{"formula": "(101) face of α-cristobalite (SiO2) bearing 4.9 single silanols (≡Si–OH) per square nanometre", "case": "reaction O-Zr(NEtMe)3* + H2 → O-ZrH(NEtMe)2* + HNEtMe (co-reactant's ligand exchange; following O-H* + Zr(NEtMe)4 → O-Zr(NEtMe)3* + HNEtMe; the grafted Zr is bonded to one O and one OH of the surface), simulation box cross-sectional area: 1.63 nm2", "xc": "transition-state theory on rev-vdW-DF2//r2SCAN+rVV10", "remark": "r2SCAN+rVV10 missed its lab check on barriers; a barrierless path may exist; the products lie above the transition state", "log10 of the barrier-crossing rate in s⁻¹ per vacant site from the gas phase at 100 °C and 1 Torr": -9.5, "log10 of the barrier-crossing rate in s⁻¹ per vacant site from the gas phase at 200 °C and 1 Torr": -6.7, "log10 of the barrier-crossing rate in s⁻¹ per vacant site from the gas phase at 300 °C and 1 Torr": -4.8, "log10 of the barrier-crossing rate in s⁻¹ per vacant site from the gas phase at 400 °C and 1 Torr": -3.6}
{"formula": "Ge(111) with a monolayer of H (one on each outermost Ge atom)", "case": "etch step (*Ge)GeBr3 + H2O(g) → *GeH + GeBr3(OH)(g) (H2O breaking the last Ge-Ge back bond), simulation box with 1.25 nm² in-plane area", "xc": "transition-state theory on HSE06-D3(BJ)//r2SCAN+rVV10 with a ωB97M-V cluster correction", "remark": "r2SCAN+rVV10 missed its lab check on barriers; a barrierless path may exist; a lower path may exist; its electronic state is in doubt", "log₁₀ of the barrier-crossing rate (s⁻¹ per free site) from the gas phase at 25 °C and 1 Torr": -37.0, "log₁₀ of the barrier-crossing rate (s⁻¹ per free site) from the gas phase at 250 °C and 1 Torr": -20.1, "log₁₀ of the barrier-crossing rate (s⁻¹ per free site) from the gas phase at 600 °C and 1 Torr": -11.0, "log10 of the rate constant in s⁻¹ for reaction from the adsorbed state at 25 °C": -31.5, "log10 of the rate constant in s⁻¹ for reaction from the adsorbed state at 250 °C": -13.4}
{"formula": "H-covered Si(001)-2×1", "case": "reaction GeH3SiH3(g) + H* → SiH3* + GeH4(g) (exchange with a surface group; the molecule's Si atom gives one of its own H atoms to the leaving group, and takes the surface's) at a surface Si atom, 2.36 nm² cell", "xc": "transition-state theory on r2SCAN+rVV10", "remark": "not checked against measurements; a lower path may exist", "log10 of the barrier-crossing rate in s⁻¹ per vacant site from the gas phase at 400 °C and 1 Torr": -10.5, "log10 of the barrier-crossing rate in s⁻¹ per vacant site from the gas phase at 600 °C and 1 Torr": -7.4, "log10 of the barrier-crossing rate in s⁻¹ per vacant site from the gas phase at 800 °C and 1 Torr": -5.5, "log10 of the barrier-crossing rate in s⁻¹ per vacant site from the gas phase at 1000 °C and 1 Torr": -4.1, "log10 of the rate constant (s⁻¹) for reaction from the adsorbed state at 400 °C": -1.9, "log10 of the rate constant (s⁻¹) for reaction from the adsorbed state at 600 °C": 1.5}
{"formula": "fluorinated monoclinic HfO2(-111), with 18.3 F per nm²", "case": "ligand transfer F* + SiCl(CH3)3 → Cl* + SiF(CH3)3, which hands Cl to a top Hf atom (originally bonded to 5 F and 3 O), 1.31 nm² cell", "xc": "transition-state theory on RPBE//r2SCAN+rVV10", "remark": "r2SCAN+rVV10 missed its lab check on barriers; a lower path may exist; a surface atom is also pulled from its site; the starting site has a lower form; the surface is metastable, as it has a lower form", "log10 r (r in s⁻¹ per free site) from the gas phase at 1 Torr, 150 °C": -26.3, "log10 r (r in s⁻¹ per free site) from the gas phase at 1 Torr, 250 °C": -21.3, "log10 r (r in s⁻¹ per free site) from the gas phase at 1 Torr, 350 °C": -17.9}
{"formula": "Si0.5Ge0.5(100)-(2×1):H (one H per dimer atom)", "case": "etch step (*GeH)(*Si)2Si(OH) + H2O(g) → (*GeH)(*Si)Si(OH)2 + *SiH (H2O breaking the Si-Si back bond), initial d(Si–O) = 1.66 Å, d(Si–Si) = 2.35 and 2.36 Å, d(Si–Ge) = 2.47 Å at the reacting Si, 2.36 Å bond cleaved, 1.22 nm² supercell", "xc": "transition-state theory on r2SCAN+rVV10", "remark": "this method missed its lab check on barriers; one random arrangement of the alloy", "log₁₀ of the barrier-crossing rate (s⁻¹ per free site) from the gas phase at 25 °C and 1 Torr": -15.9, "log₁₀ of the barrier-crossing rate (s⁻¹ per free site) from the gas phase at 250 °C and 1 Torr": -8.3, "log₁₀ of the barrier-crossing rate (s⁻¹ per free site) from the gas phase at 600 °C and 1 Torr": -4.1, "log10 of the rate constant in s⁻¹ for reaction from the adsorbed state at 25 °C": -13.9, "log10 of the rate constant in s⁻¹ for reaction from the adsorbed state at 250 °C": -3.2, "log10 of the rate constant in s⁻¹ for reaction from the adsorbed state at 600 °C": 2.5}
{"formula": "bare GaN (11-20) surface", "case": "reaction C3H8(g) → CH(CH3)2* + H* (dissociative adsorption; CH(CH3)2 goes to the Ga atom and H to the N atom) at two bonded surface atoms (bare Ga and bare N), simulation box cross-sectional area: 1.14 nm2", "xc": "transition-state theory on rev-vdW-DF2//r2SCAN+rVV10", "remark": "r2SCAN+rVV10 missed its lab check on barriers; a lower path may exist", "log10 of the barrier-crossing rate in s⁻¹ per vacant site from the gas phase at 700 °C and 1 Torr": -4.0, "log10 of the barrier-crossing rate in s⁻¹ per vacant site from the gas phase at 900 °C and 1 Torr": -2.8, "log10 of the barrier-crossing rate in s⁻¹ per vacant site from the gas phase at 1100 °C and 1 Torr": -2.0, "log10 of the rate constant (s⁻¹) for reaction from the adsorbed state at 700 °C": 4.5, "log10 of the rate constant (s⁻¹) for reaction from the adsorbed state at 900 °C": 5.9, "log10 of the rate constant (s⁻¹) for reaction from the adsorbed state at 1100 °C": 6.9}
{"formula": "HfF4(100) surface", "case": "ligand transfer F* + WCl6 → Cl* + WFCl5, which hands Cl to a top Hf atom (originally bonded to 6 F), periodic surface cell, 1.52 nm² in area", "xc": "transition-state theory on RPBE//r2SCAN+rVV10", "remark": "r2SCAN+rVV10 missed its lab check on barriers", "log10 r (r in s⁻¹ per free site) from the gas phase at 1 Torr, 150 °C": -17.5, "log10 r (r in s⁻¹ per free site) from the gas phase at 1 Torr, 250 °C": -14.1, "log10 r (r in s⁻¹ per free site) from the gas phase at 1 Torr, 350 °C": -11.8}
{"formula": "β-phase Si3N4(0001) at coverages of 6.0 OH nm⁻² and 6.0 NH nm⁻²", "case": "reaction O-H* + AlMe3 → O-AlMe2* + CH4 (first ligand exchange), simulation box cross-sectional area: 1.50 nm2", "xc": "transition-state theory on rev-vdW-DF2//r2SCAN+rVV10", "remark": "r2SCAN+rVV10 missed its lab check on barriers", "log10 of the barrier-crossing rate in s⁻¹ per vacant site from the gas phase at 200 °C and 1 Torr": 4.8, "log10 of the barrier-crossing rate in s⁻¹ per vacant site from the gas phase at 300 °C and 1 Torr": 3.9, "log10 of the barrier-crossing rate in s⁻¹ per vacant site from the gas phase at 400 °C and 1 Torr": 3.4, "log10 of the rate constant (s⁻¹) for reaction from the adsorbed state at 100 °C": 5.8, "log10 of the rate constant (s⁻¹) for reaction from the adsorbed state at 200 °C": 7.3, "log10 of the rate constant (s⁻¹) for reaction from the adsorbed state at 300 °C": 8.3}
{"formula": "diamond(111):H at one monolayer, one H bonded to each outermost C atom", "case": "etch step (*C)3CH + HF(g) → (*C)3CF + H2(g) (HF replacing H), simulation box with 0.88 nm² in-plane area", "xc": "transition-state theory on rev-vdW-DF2//r2SCAN+rVV10", "remark": "r2SCAN+rVV10 missed its lab check on barriers", "log₁₀ of the barrier-crossing rate (s⁻¹ per free site) from the gas phase at 25 °C and 1 Torr": -46.1, "log₁₀ of the barrier-crossing rate (s⁻¹ per free site) from the gas phase at 250 °C and 1 Torr": -24.6, "log₁₀ of the barrier-crossing rate (s⁻¹ per free site) from the gas phase at 600 °C and 1 Torr": -12.9, "log10 of the rate constant in s⁻¹ for reaction from the adsorbed state at 25 °C": -39.5}